DFT results

Task: estimate the DD-r²SCANH with spin-orbit coupling result for ordered Mg₀.₂₅Cd₀.₇₅S (No. 115).
Answer: energy by which the lowest direct gap exceeds the band gap with the DD-r2SCANH functional 0.00 eV

Q: What does DD-r²SCANH with spin-orbit coupling give for Ca₆HfO₈ (No. 225)?
A: The energy by which the lowest direct gap exceeds the band gap with the DD-r2SCANH functional is 0.00 eV.

Task: estimate the DD-r²SCANH with spin-orbit coupling result for Rb2CuTaS4 (Fddd).
Answer: energy by which the lowest direct gap exceeds the band gap with the DD-r2SCANH functional 0.17 eV

Q: What does DD-r²SCANH with spin-orbit coupling give for ordered Sr₀.₂₅Ca₀.₇₅O (No. 65)?
A: The energy by which the lowest direct gap exceeds the band gap with the DD-r2SCANH functional is 0.03 eV.

Q: What does DD-r²SCANH with spin-orbit coupling give for Ba3ZnTa2O9 (P-3m1)?
A: The energy by which the lowest direct gap exceeds the band gap with the DD-r2SCANH functional is 0.12 eV.

Task: estimate the DD-r²SCANH with spin-orbit coupling result for Rb₂S₄Zn₃ (No. 72).
Answer: energy by which the lowest direct gap exceeds the band gap with the DD-r2SCANH functional 0.00 eV

Task: estimate the DD-r²SCANH with spin-orbit coupling result for marcasite-type RuTe2 (Pnnm).
Answer: energy by which the lowest direct gap exceeds the band gap with the DD-r2SCANH functional 0.78 eV

Q: What does DD-r²SCANH with spin-orbit coupling give for CuK₂NbS₄ (No. 70)?
A: The energy by which the lowest direct gap exceeds the band gap with the DD-r2SCANH functional is 0.19 eV.

Q: What does DD-r²SCANH with spin-orbit coupling give for Cd₂GeP₄Sn (No. 82)?
A: The energy by which the lowest direct gap exceeds the band gap with the DD-r2SCANH functional is 0.00 eV.

Task: estimate the DD-r²SCANH with spin-orbit coupling result for BaBi2O6 (P-31m).
Answer: energy by which the lowest direct gap exceeds the band gap with the DD-r2SCANH functional 0.02 eV

Q: What does DD-r²SCANH with spin-orbit coupling give for CuLaOTe (No. 129)?
A: The energy by which the lowest direct gap exceeds the band gap with the DD-r2SCANH functional is 0.00 eV.

Q: What does DD-r²SCANH with spin-orbit coupling give for Ga₂GeLi₂S₆ (No. 43)?
A: The energy by which the lowest direct gap exceeds the band gap with the DD-r2SCANH functional is 0.11 eV.

Task: estimate the DD-r²SCANH with spin-orbit coupling result for AlCu₂GaS₂Se₂ (No. 5).
Answer: energy by which the lowest direct gap exceeds the band gap with the DD-r2SCANH functional 0.00 eV

Task: estimate the DD-r²SCANH result for CaO2 (C2/c).
Answer: energy by which the lowest direct gap exceeds the band gap with the DD-r2SCANH functional 0.02 eV

Q: What does DD-r²SCANH give for Ca3Ti2O7 (Cmc21)?
A: The energy by which the lowest direct gap exceeds the band gap with the DD-r2SCANH functional is 0.05 eV.

Task: estimate the DD-r²SCANH with spin-orbit coupling result for tetragonal perovskite BaO₃Ti.
Answer: energy by which the lowest direct gap exceeds the band gap with the DD-r2SCANH functional 0.47 eV

Q: What does DD-r²SCANH with spin-orbit coupling give for monoclinic GeP?
A: The energy by which the lowest direct gap exceeds the band gap with the DD-r2SCANH functional is 0.26 eV.

Task: estimate the DD-r²SCANH with spin-orbit coupling result for GaN₅Sr₆ (No. 193).
Answer: energy by which the lowest direct gap exceeds the band gap with the DD-r2SCANH functional 0.00 eV

Q: What does DD-r²SCANH with spin-orbit coupling give for Cu₂RbSe₄Ta (No. 40)?
A: The energy by which the lowest direct gap exceeds the band gap with the DD-r2SCANH functional is 0.02 eV.

Task: estimate the DD-r²SCANH with spin-orbit coupling result for LiNbF6 (R-3).
Answer: energy by which the lowest direct gap exceeds the band gap with the DD-r2SCANH functional 0.05 eV

Q: What does DD-r²SCANH with spin-orbit coupling give for ordered ZnTe₀.₅Se₀.₅ (No. 160)?
A: The energy by which the lowest direct gap exceeds the band gap with the DD-r2SCANH functional is 0.00 eV.

Task: estimate the DD-r²SCANH result for FeSi4P4 (P1).
Answer: energy by which the lowest direct gap exceeds the band gap with the DD-r2SCANH functional 0.16 eV

Q: What does DD-r²SCANH with spin-orbit coupling give for anti-Ruddlesden-Popper Sr4P2O (I4/mmm)?
A: The energy by which the lowest direct gap exceeds the band gap with the DD-r2SCANH functional is 0.06 eV.

Q: What does DD-r²SCANH with spin-orbit coupling give for CuNaS₂ (No. 14)?
A: The energy by which the lowest direct gap exceeds the band gap with the DD-r2SCANH functional is 0.44 eV.